Simulation summary

crystal	symmetry	theory	result
Cu2HgSnSeS2Te	Cm, No. 8	PET-OMAD-S (machine-learned potential)	Voigt–Reuss–Hill shear modulus 18.96 GPa; Hill Young's modulus EH 51.53 GPa; Poisson's ratio νH in the Hill approximation 0.359; polycrystalline longitudinal sound velocity 3.698 km/s; shear sound speed (polycrystalline) 1.735 km/s; Debye temperature from elastic constants 202.6 K
Ga5C3N	P63mc, No. 186	PET-MAD-S 1.6+D3(BJ) (machine-learned potential)	Voigt–Reuss–Hill shear modulus 100.8 GPa; Hill Young's modulus EH 248.7 GPa; elastic tensor component C11 324.7 GPa; elastic tensor component C12 118.8 GPa; elastic tensor component C13 65.30 GPa; elastic tensor component C33 270.8 GPa
Ca2CrVO6	C2/m, No. 12	MACE-MPA-0+D3(BJ) (machine-learned potential)	Voigt–Reuss–Hill shear modulus 67.36 GPa; Hill Young's modulus EH 177.5 GPa; Poisson's ratio νH in the Hill approximation 0.318; polycrystalline longitudinal sound velocity 7.742 km/s; shear sound speed (polycrystalline) 4.001 km/s; Debye temperature from elastic constants 599.4 K
CrCo2Ni9	P4/mmm, No. 123	MACE-MPA-0 (machine-learned potential)	Voigt–Reuss–Hill shear modulus 108.6 GPa; Hill Young's modulus EH 278.5 GPa; elastic tensor component C11 312.3 GPa; elastic tensor component C12 165.9 GPa; elastic tensor component C13 161.1 GPa; elastic tensor component C33 311.8 GPa
SrSbO3	C2/m, No. 12	DFT-PBEsol	Voigt–Reuss–Hill shear modulus 48.24 GPa; Hill Young's modulus EH 129.5 GPa; Poisson's ratio νH in the Hill approximation 0.342; polycrystalline longitudinal sound velocity 5.794 km/s; shear sound speed (polycrystalline) 2.837 km/s
InAl4PAs4	Imm2, No. 44	DFT-r2SCAN	Voigt–Reuss–Hill shear modulus 42.15 GPa; Hill Young's modulus EH 106.5 GPa; Poisson's ratio νH in the Hill approximation 0.264; hardness (Vickers, empirical estimate) 6.364 GPa; polycrystalline longitudinal sound velocity 5.779 km/s
Ba2Fe13O22	Cmce, No. 64	PET-OMat-S (machine-learned potential)	Voigt–Reuss–Hill shear modulus 69.48 GPa; Hill Young's modulus EH 178.8 GPa; Poisson's ratio νH in the Hill approximation 0.287; polycrystalline longitudinal sound velocity 6.673 km/s; shear sound speed (polycrystalline) 3.647 km/s; Debye temperature from elastic constants 534.6 K
BaPtPb3	I4mm, No. 107	PET-OMat-S (machine-learned potential)	Voigt–Reuss–Hill shear modulus 14.17 GPa; Hill Young's modulus EH 38.80 GPa; elastic tensor component C11 68.79 GPa; elastic tensor component C12 40.62 GPa; elastic tensor component C13 40.08 GPa; elastic tensor component C33 64.88 GPa